the gas-phase reaction BiH2(nPr) → BiH + C3H8 by r2SCAN-D4//PBE0-D3(BJ) (remark: not checked against measurements; spin-orbit coupling is treated only roughly) -> reaction enthalpy at 298 K -26.2 kJ/mol